{"formula": "silicon", "case": "gold–oxygen complex (Au_Si–O_i), q = -1, point group Cs", "xc": "HSE06 at r2SCAN's lattice", "average O–Si bond length (2 bonds of the defect O, 64-site supercell, single k-point) [Å]": 1.619}
{"formula": "amorphous phase of In-Ga-Zn-O with 4:2:3 cation stoichiometry", "case": "O atom (bonded to 3 In; 3.61 Å from the defect) at interstitial H (charge -1; as H on metal; nearest metals In at 1.9 Å, In at 2.1 Å, In at 3.0 Å, Zn at 3.3 Å and Ga at 3.6 Å)", "xc": "r2SCAN meta-GGA", "remark": "not checked against measurements; a learned potential made the glass; usually not the lowest form at this charge; without the cell's charged background, about 0.2 eV higher per unit of positive charge; with the core hole its sign may differ", "initial-state chemical shift of the O 1s binding energy from its mean in the defect-free film [eV]": -0.31, "initial-state contribution to the O 1s binding energy shift, referenced to the same atom with no defect present [eV]": 0.02}
{"formula": "hydroxylated MgO(111), with 13.1 bridging OH per nm²", "case": "band of the bend of OH bonded to three Mg and Mo (the lower in wavenumber of 2 such; one mode per cell) at the reacting site after the step O-H* + MoO2Cl2 → O-MoO2Cl* + HCl, 0.9 nm² cell", "xc": "rev-vdW-DF2", "remark": "not checked against measurements; the product may have lower forms", "surface-normal component of the infrared intensity per cell [km/mol]": 0.0}
{"formula": "amorphous phase of In-Ga-Zn-O with 1:1:2 cation stoichiometry", "case": "Zn atom (bonded to 4 O at 1.88 to 2.03 Å), quenched, defect-free, sample ID 6", "xc": "HSE06 on r2SCAN geometries", "remark": "such values missed their lab check; a learned potential made the glass", "⁶⁷Zn NMR quadrupolar coupling parameter C_Q [MHz]": -27.6}
{"formula": "O vacancy in a stack of monoclinic HfO2(001) sandwiched between TaN(001) electrodes", "case": "N = 7.5×10¹³ cm⁻², m-HfO2 site coordinated to 3 Hf, 7.6 Å from the electrode's outermost plane at interface 1", "xc": "r2SCAN meta-GGA", "remark": "one site in one model", "defect charge state q at the Fermi level of the electrode [e]": 0.00, "shortest Hf-Hf distance across the vacancy [Å]": 3.22}
{"formula": "reactant complex of the gas-phase ligand exchange Si(CH3)3(N(CH3)2) + SiH2Cl2 → SiCl(CH3)3 + SiH2ClN(CH3)2", "case": "spin singlet", "xc": "PW6B95-D3(BJ)//ωB97X-D3(BJ)", "remark": "not checked against measurements", "enthalpy minus the summed enthalpies of the isolated reactants, all at 298 K [kJ mol⁻¹]": -23.2}
{"formula": "bixbyite indium oxide", "sg": "Ia-3, no. 206", "case": "nickel-for-indium substitution, +1 charge state, on the S6 indium site", "xc": "DFT (PBEsol)", "on-site force constant of Ni along the softest direction [eV/Å²]": 23.1, "middle eigenvalue of the on-site force-constant matrix of Ni [eV/Å²]": 25.2, "maximum principal value of the onsite force-constant tensor Φ_ii of the nickel atom [eV/Å²]": 25.2}
{"formula": "wurtzite ZnO with Mg on 16.7% of the cation sites", "case": "stress-free, one quasi-random Zn40Mg8O48 cell", "xc": "r2SCAN+rVV10", "remark": "not checked against measurements", "c-axis longitudinal speed of sound under open-circuit conditions [km/s]": 6.67}
{"formula": "amorphous InGaZnO4", "case": "In atom (neighbours O at 2.16, 2.18, 2.23 and 2.24 Å; H at 1.85 Å; nearest metal Ga at 3.16 Å; 1.85 Å from the defect) at interstitial H (charge -1; as H on metal; nearest metals In at 1.8 Å, In at 1.9 Å, Ga at 3.1 Å, Ga at 3.2 Å and Zn at 3.4 Å)", "xc": "r2SCAN meta-GGA", "remark": "such values missed their lab check, which had only other elements; a learned potential made the glass; usually not the lowest form at this charge; includes a lasting rearrangement of the glass", "¹¹⁵In NMR quadrupolar coupling parameter C_Q [MHz]": -158, "EFG tensor asymmetry": 0.23}
{"formula": "Ti2SnC MAX phase", "sg": "P63/mmc", "xc": "DFT (PBEsol)", "remark": "not checked against measurements", "a-axis ρ₀λ figure of merit in the constant-mean-free-path approximation [×10⁻¹⁶ Ω m²]": 10.6, "(ρ₀λ)_c, constant mean free path [×10⁻¹⁶ Ω m²]": 25.6, "directionally averaged resistivity–mean free path product, constant-λ approximation [×10⁻¹⁶ Ω m²]": 13.2}
{"formula": "gas-phase bond fission of SF3 yielding SF2 + F", "xc": "B2GP-PLYP-D3(BJ)//ωB97X-D3(BJ)", "remark": "not checked against measurements", "BDE at 0 K [eV]": 2.43}
{"formula": "amorphous SiBCN (hydrogen content 8 at.%, cell composition Si28B24N54C8H10)", "case": "reaction Si-C + H2 → Si-H + H-C of one molecule with one Si-C bond, at a typical Si–C linkage of 1.96 Å, target Si bonded to 3 N and 1 C, leaving C to 1 B and 3 Si, with Si–C–X angles of 80°, 108° and 134°", "xc": "r2SCAN+rVV10", "remark": "the glass is a bond-switching model; other bonds change too; this glass's gap and easiest reactions may be those of defects", "ZPE of the transition state minus that of the free gas and the empty glass [eV]": 0.20, "zero-point energy correction to the reaction energy (relative to the free gas and the empty glass) [eV]": 0.32}
{"formula": "CH2CH2OH adsorbed on the Mo(110) surface precovered with 5.3 × 10^14 Br atoms/cm²", "case": "supercell area of 1.12 nm²", "xc": "rev-vdW-DF2", "remark": "the layer rearranges into a higher form than its reference, and a lower one may exist", "O–H bond length in the adsorbate [Å]": 0.98}
{"formula": "two-atom system of uncharged Sb and Au in free space", "case": "lowest-lying state found, classical elastic scattering, repulsive part of the interaction, vs. relative kinetic energy", "xc": "scalar-relativistic ωB97M-V", "remark": "not checked against measurements", "diffusion cross section at 100 eV [Å²]": 5.78, "diffusion cross section at 300 eV [Å²]": 3.85, "diffusion cross section at 1000 eV [Å²]": 2.22, "diffusion cross section at 3000 eV [Å²]": 1.25}
{"formula": "(0001)-oriented Ru with a (2×2) superstructure of hcp-bound O (one O per four surface Ru atoms)", "case": "reaction MoOCl4 → MoOCl3* + Cl*, 1.01 nm² slab cell, gas phase at 10 Pa", "xc": "transition-state theory on optB88-vdW//r2SCAN+rVV10", "remark": "r2SCAN+rVV10 missed its lab check on sticking probabilities; an upper limit; no saddle was found", "log10 of the reactive uptake coefficient at 250 °C": 0.0}
{"formula": "amorphous In-Ga-Zn oxide (In:Ga:Zn = 4:1:1)", "case": "Ga atom (neighbours O at 1.82, 1.82, 1.84 and 1.96 Å; nearest metal Zn at 2.95 Å; 2.44 Å from the defect) at interstitial H (charge +1; as a hydroxyl; nearest metals Ga at 2.4 Å, In at 2.7 Å, In at 2.7 Å, Ga at 2.9 Å and Ga at 3.1 Å)", "xc": "LAK on r2SCAN geometries", "remark": "such values missed their lab check; a learned potential made the glass", "C_Q (e²qQ/h) of ⁷¹Ga [MHz]": 23.8, "EFG tensor asymmetry": 0.39}
{"formula": "amorphous SiOCN with 11% H (modelled as Si40O40N18C10H14)", "case": "one He atom, at one cell's bottleneck, in a ring of 8 Si, 1 C, 2 N and 5 O atoms, centred 2.13 Å from the nearest atom of the undisturbed glass, closest contact He to H 2.19 Å", "xc": "r2SCAN+rVV10", "remark": "the glass is a bond-switching model", "diffusion jump length λ [Å]": 5.1, "maximum host-atom displacement between the endpoints of the migration step [Å]": 0.0, "activation energy for that single hop out of the shallower well (coarser computational settings) [eV]": 0.08, "ΔE‡ for that one hop from the deeper to the shallower site (coarser settings) [eV]": 0.08}
{"formula": "amorphous phase of In-Ga-Zn-O with 3:1:2 cation stoichiometry", "case": "O atom (bonded to 2 In, 1 Ga and 1 Zn; 3.50 Å from the defect) at interstitial H (charge -1; as a hydroxyl; nearest metals Zn at 2.3 Å, Ga at 2.4 Å, Zn at 2.7 Å, In at 2.8 Å and Ga at 2.8 Å)", "xc": "r2SCAN meta-GGA", "remark": "such values missed their lab check; a learned potential made the glass; it may ionize in a larger cell; metals trap two of the electrons, and in HSE06 such forms are almost never as stable as charge +1; includes a lasting rearrangement of the glass", "¹⁷O QCC (C_Q) [MHz]": -1.93, "EFG tensor asymmetry": 0.89}
{"formula": "zinc-blende SiGe", "sg": "F-43m", "case": "vacancy of Ge next to a vacancy of Si, an ordered alloy, charge -2, spin 1, about Cs symmetry, nucleus: Si with 4 Ge at 2.40 to 2.42 Å, 2.42 Å from the atom with the most spin, mean of 2 alike", "xc": "HSE06 hybrid DFT", "remark": "the isotropic part lacks core polarization", "²⁹Si principal hyperfine coupling constant (smallest in magnitude) [MHz]": -7.82, "middle principal silicon-29 HFC value by magnitude [MHz]": -8.82, "largest-magnitude principal value of the ²⁹Si hyperfine tensor [MHz]": -16.2}
{"formula": "Cu2O(100) with 5.6 bridging OH per nm² (a model of copper's native oxide)", "case": "reaction C4H10O3P* + H2 → BuPO3H2 + H* at a full inhibitor layer of butylphosphonic acid (bound by BuPO3H2 + OH* → PC4H10O3* + H2O; 5.6 per nm²), 1.43 nm² cell, gas at 10 Pa", "xc": "transition-state theory on HSE06-D3(BJ)//r2SCAN+rVV10", "remark": "r2SCAN+rVV10 missed its lab check on layers' densities and losses; a higher saddle may lie on the way; a lower path may exist", "log10 of the net turnover frequency in s⁻¹ at 150 °C, neglecting competing reactions": -16.3, "log10 of the net turnover frequency in s⁻¹ at 250 °C, neglecting competing reactions": -12.6, "log10 of the net turnover frequency in s⁻¹ at 350 °C, neglecting competing reactions": -10.1, "log10 of the net turnover frequency in s⁻¹ at 450 °C, neglecting competing reactions": -8.3}
{"formula": "the gas-phase dissociation HNiPr2 → NHiPr + iPr", "case": "parent molecule: diisopropylamine", "xc": "B2GP-PLYP-D3(BJ)//ωB97X-D3(BJ)", "remark": "not checked against measurements", "BDE at 0 K [eV]": 3.33}
{"formula": "single Li impurity in porous organosilicate glass (SiCOH) with methyl groups numbering two-thirds of the Si atoms", "case": "charge: 0, configurational average over supercells", "xc": "r2SCAN meta-GGA", "remark": "the glass is a bond-switching model", "Bader charge on the lithium (Li) atom at the migration transition state [e]": 0.35, "total spin moment at the transition state (TS) of the hop [μ_B]": 1, "nearest-neighbor distance of Li at the transition state of migration [Å]": 2.01, "E_strain of the glass (transition state of migration) [eV]": 0.24}
{"formula": "SiMe2(NMe2)2 adsorbed on bare α-MoO3(010)", "case": "coverage 0.77 per nm², reacted: split into SiC5H15N2 (on Mo and O) and CH3O (with O from the surface, unbound), 1 Si-C bond opened", "xc": "RPBE-D3//r2SCAN+rVV10", "remark": "not checked against measurements; other products may be lower", "reaction energy for chemisorption from the gas, with reaction at the surface (negative = exothermic) [eV]": -0.65}
{"formula": "Cu(111) (clean surface)", "case": "reaction [C4H9O3P]H* + Ru(EtCp)2 → [C4H9O3P]Ru(EtCp)* + EtCpH (Ru(EtCp)2 = bis(ethylcyclopentadienyl)ruthenium) at a full inhibitor layer of butylphosphonic acid (bound by BuPO3H2 → PC4H10O3* + ½ H2; 5.4 per nm²), 1.48 nm² slab cell, gas phase at 10 Pa", "xc": "transition-state theory on r2SCAN+rVV10", "remark": "not checked against measurements; from a constrained structure, not a true saddle; with estimated vibrations", "log10 A (s⁻¹), reaction from the adsorbed state, 250 °C": 13.9, "log10 of the forward rate constant from the adsorbed state (s⁻¹) at 250 °C": -51.9}
{"formula": "W(110) (clean surface)", "case": "reaction [C2H6N]* + AlMe3 → Me* + [C2H6N]AlMe2 (AlMe3 = trimethylaluminium) at a full inhibitor layer of bis(dimethylamino)dimethylsilane (bound by SiMe2(NMe2)2 → SiC4H12N* + C2H6N*; 1.3 per nm²), 1.48 nm² slab cell, gas phase at 10 Pa", "xc": "transition-state theory on optB88-vdW//r2SCAN+rVV10", "remark": "not checked against measurements; from a constrained structure, not a true saddle; with estimated vibrations", "log10 of the forward rate constant from the adsorbed state (s⁻¹) at 250 °C": 9.8, "log10 of the reactive uptake coefficient at 250 °C": -1.6}
{"formula": "initially bare (10-10) surface of AlN after replacing 4.3 N per nm² with 3 Br each", "case": "reaction N(surface) + 3 HBr(g) → 3 Br(surface) + NH3(g), 0.93 nm² supercell", "xc": "RPBE//r2SCAN+rVV10", "remark": "not checked against measurements; a rebuilt layer, which a real surface needn't reach", "cumulative average reaction energy up to this coverage, starting from zero [eV]": -2.16, "mean ΔE_rxn from 3.2 nm⁻² up to this coverage [eV]": -0.77}
{"formula": "O vacancy holding one H in amorphous Ga-Zn oxide (Ga:Zn = 1:1)", "case": "Ga–H–Ga bridge in charge state 0, bonds of 1.64 and 1.80 Å, min. H···O separation 2.62 Å", "xc": "r2SCAN meta-GGA", "remark": "a learned potential made the glass", "Bader charge of H [e]": -0.43}
{"formula": "short-circuited SrRuO3/BaTiO3/SrRuO3 (001) capacitor with a tetragonal P4mm film and SrO-terminated electrodes", "case": "abrupt interfaces, cubic perovskite SrRuO3 strained to match a single-domain, TiO2-terminated film of 17 cation planes, biaxial film strain -2%", "xc": "r2SCAN+rVV10", "remark": "not checked against measurements", "relative change in out-of-plane lattice spacing from bulk to film center at the same in-plane lattice [%]": -1.2, "mean out-of-plane polar cation–anion displacement δ_z in the bulk crystal [Å]": 0.20}
{"formula": "a (101) superlattice of rutile TiO2 and GeO2", "case": "1 and 1 cation planes in turn, stress-free, space group P21/c, the ideal rutile cell's axes", "xc": "r2SCAN+rVV10", "remark": "this method missed its lab check; undoped rutile TiO2 comes out much too soft", "a-axis soft-mode frequency [cm^-1]": 75, "soft-mode frequency along the b axis [cm^-1]": 74, "soft phonon frequency for polarization along c [cm^-1]": 75, "proportion of the ionic dielectric response along a arising from the soft phonon": 0.83, "soft-mode dielectric strength normalised to the sum over all polar phonons (E ∥ b)": 0.79, "proportion of the ionic dielectric response along c arising from the soft phonon": 0.23}
{"formula": "polar orthorhombic HfO2 with Sn substituting for 12.5% of the cations", "case": "stress-free, Hf28Sn4O64 SQS supercell, one configuration", "xc": "HSE06 hybrid DFT", "direction-averaged clamped-strain static permittivity": 21.4, "static relative permittivity ε_r along the long axis a at constant strain": 17.6, "ε_b at fixed strain (static)": 22.6, "static dielectric constant along the polar c axis at fixed strain": 24.0}
{"formula": "hydrolysis of the Si–O bond in the SiO2 cluster model Si(OH)3-OSiH3 by H2O in aqueous solution", "case": "1 further explicit water, in pure water, associative path", "xc": "LC-ωPBE-D3(BJ)/SMD//B3LYP-D4", "remark": "this method missed its lab check", "ΔG‡(25 °C, largest rise from reactants or any earlier minimum) [kJ mol⁻¹]": 112.3, "log10 of the per-bond transition state theory rate in s⁻¹ at 25 °C in pure H2O": -6.9}
{"formula": "one Rh atom on substrate-free monolayer 1H-WS2 with a W-centred vacancy including three of its first-shell S atoms (cut from the top face)", "case": "relaxed adsorption configuration, approached from below", "xc": "r2SCAN+rVV10", "remark": "this method missed its lab check", "z (mid-plane of the sheet = 0) [Å]": -0.19}